Computed values

Formula & Symmetry & Theory & Result \\
\hline
Y3AgAl3Si2 & P-62m & r²SCAN & Im ε_inter at ħω = 0.5 eV 40; Im ε_inter at ħω = 0.75 eV 22; Im ε_inter at ħω = 1 eV 27; Im ε_inter at ħω = 1.25 eV 37; Im ε_inter at ħω = 1.5 eV 31; Im ε_inter at ħω = 2 eV 22 \\
Tl2GeAs2Te6 & #147 & r2SCAN+rVV10 & Im ε_inter at ħω = 3 eV 18; Im ε_inter at ħω = 5 eV 9.6 \\
Ag4Zn8Ge & Pmm2 & r²SCAN & Im ε_inter at ħω = 3 eV 9.9; Im ε_inter at ħω = 5 eV 3.1 \\
TiAg3Zn12 intermetallic & #123 & r²SCAN & Im ε_inter at ħω = 3 eV 9.6; Im ε_inter at ħω = 5 eV 4.0 \\
strontium iridium aluminum silicide (SrIrAlSi2) & #119 & r²SCAN & Im ε_inter at ħω = 3 eV 13; Im ε_inter at ħω = 5 eV 8.4 \\
titanium aluminum germanide (TiAlGe) & #63 & r²SCAN & Im ε_inter at ħω = 3 eV 18; Im ε_inter at ħω = 5 eV 18 \\
MgZn4Bi intermetallic & #216 & r²SCAN & Im ε_inter at ħω = 3 eV 8.9; Im ε_inter at ħω = 5 eV 1.7 \\
Sc2PtCu2AuAl2 & #115 & r²SCAN & Im ε_inter at ħω = 3 eV 8.1; Im ε_inter at ħω = 5 eV 8.9 \\
Ba3Zn11 & Immm & r²SCAN & Im ε_inter at ħω = 3 eV 10; Im ε_inter at ħω = 5 eV 3.5 \\
Y2MgPt4Ga3 intermetallic & #115 & r²SCAN & Im ε_inter at ħω = 0.5 eV 87; Im ε_inter at ħω = 0.75 eV 67; Im ε_inter at ħω = 1 eV 33; Im ε_inter at ħω = 1.25 eV 24; Im ε_inter at ħω = 1.5 eV 17; Im ε_inter at ħω = 2 eV 10 \\
GeNb3S6 & #193 & r²SCAN & Im ε_inter at ħω = 3 eV 11; Im ε_inter at ħω = 5 eV 14 \\
Ca4PtAg intermetallic & #123 & r²SCAN & Im ε_inter at ħω = 3 eV 1.1; Im ε_inter at ħω = 5 eV 3.7 \\
CuAu2ZnAl intermetallic & #11 & r²SCAN & Im ε_inter at ħω = 3 eV 9.6; Im ε_inter at ħω = 5 eV 5.0 \\
Ti2NbAu intermetallic & #123 & r²SCAN & Im ε_inter at ħω = 3 eV 14; Im ε_inter at ħω = 5 eV 6.8 \\
manganese oxide (Mn7O12) & #204 & r2SCAN+U & Im ε_inter at ħω = 3 eV 6.3; Im ε_inter at ħω = 5 eV 7.1 \\
Zr5Ge2Sb & #140 & r²SCAN & Im ε_inter at ħω = 3 eV 12; Im ε_inter at ħω = 5 eV 12 \\
YPt4Zn intermetallic & #216 & r²SCAN & Im ε_inter at ħω = 0.5 eV 55; Im ε_inter at ħω = 0.75 eV 51; Im ε_inter at ħω = 1 eV 49; Im ε_inter at ħω = 1.25 eV 32; Im ε_inter at ħω = 1.5 eV 19; Im ε_inter at ħω = 2 eV 23 \\
thorium arsenide (ThAs) & #221 & r²SCAN & Im ε_inter at ħω = 0.5 eV 7.0; Im ε_inter at ħω = 0.75 eV 9.2; Im ε_inter at ħω = 1 eV 12; Im ε_inter at ħω = 1.25 eV 14; Im ε_inter at ħω = 1.5 eV 14; Im ε_inter at ħω = 2 eV 7.7 \\
ScRuCuZn & Pmmm & r²SCAN & Im ε_inter at ħω = 0.5 eV 41; Im ε_inter at ħω = 0.75 eV 46; Im ε_inter at ħω = 1 eV 50; Im ε_inter at ħω = 1.25 eV 40; Im ε_inter at ħω = 1.5 eV 30; Im ε_inter at ħω = 2 eV 29 \\
HfMn4In intermetallic & #216 & r²SCAN & Im ε_inter at ħω = 0.5 eV 67; Im ε_inter at ħω = 0.75 eV 49; Im ε_inter at ħω = 1 eV 49; Im ε_inter at ħω = 1.25 eV 32; Im ε_inter at ħω = 1.5 eV 31; Im ε_inter at ħω = 2 eV 24 \\
scandium tin antimonide (Sc6Sn2Sb) & #189 & r²SCAN & Im ε_inter at ħω = 3 eV 12; Im ε_inter at ħω = 5 eV 9.6 \\
ordered Ba0.5Ca0.5Mg3 & #38 & r²SCAN & Im ε_inter at ħω = 0.5 eV 127; Im ε_inter at ħω = 0.75 eV 57; Im ε_inter at ħω = 1 eV 41; Im ε_inter at ħω = 1.25 eV 30; Im ε_inter at ħω = 1.5 eV 20; Im ε_inter at ħω = 2 eV 8.7 \\
YRhAl2 & Cmcm & r²SCAN & Im ε_inter at ħω = 3 eV 12; Im ε_inter at ħω = 5 eV 7.3 \\
MgNi4Zn5 & P4/mmm & r²SCAN & Im ε_inter at ħω = 0.5 eV 62; Im ε_inter at ħω = 0.75 eV 49; Im ε_inter at ħω = 1 eV 36; Im ε_inter at ħω = 1.25 eV 29; Im ε_inter at ħω = 1.5 eV 20; Im ε_inter at ħω = 2 eV 13 \\
CaLaIr2Al intermetallic & #44 & r²SCAN & Im ε_inter at ħω = 3 eV 15; Im ε_inter at ħω = 5 eV 7.0 \\
Sr2Rh3 intermetallic & #64 & r²SCAN & Im ε_inter at ħω = 3 eV 13; Im ε_inter at ħω = 5 eV 4.9 \\
RhPd4Pt4 intermetallic & #139 & r²SCAN & Im ε_inter at ħω = 0.5 eV 114; Im ε_inter at ħω = 0.75 eV 70; Im ε_inter at ħω = 1 eV 51; Im ε_inter at ħω = 1.25 eV 39; Im ε_inter at ħω = 1.5 eV 33; Im ε_inter at ħω = 2 eV 21 \\
LaPd3Bi3 intermetallic & #176 & r2SCAN+rVV10 & Im ε_inter at ħω = 3 eV 14; Im ε_inter at ħω = 5 eV 8.4 \\
hafnium zirconium titanium nitride (HfZr2TiN) & #123 & r²SCAN & Im ε_inter at ħω = 0.5 eV 55; Im ε_inter at ħω = 0.75 eV 55; Im ε_inter at ħω = 1 eV 38; Im ε_inter at ħω = 1.25 eV 32; Im ε_inter at ħω = 1.5 eV 24; Im ε_inter at ħω = 2 eV 16 \\
ordered Mg0.2Zn0.8Pt3 & #123 & r²SCAN & Im ε_inter at ħω = 0.5 eV 47; Im ε_inter at ħω = 0.75 eV 35; Im ε_inter at ħω = 1 eV 37; Im ε_inter at ħω = 1.25 eV 40; Im ε_inter at ħω = 1.5 eV 30; Im ε_inter at ħω = 2 eV 26 \\
NbNiAu intermetallic & #12 & r²SCAN & Im ε_inter at ħω = 3 eV 22; Im ε_inter at ħω = 5 eV 9.7 \\
Ca3LaRh8 intermetallic & #160 & r²SCAN & Im ε_inter at ħω = 0.5 eV 54; Im ε_inter at ħω = 0.75 eV 48; Im ε_inter at ħω = 1 eV 53; Im ε_inter at ħω = 1.25 eV 55; Im ε_inter at ħω = 1.5 eV 45; Im ε_inter at ħω = 2 eV 18 \\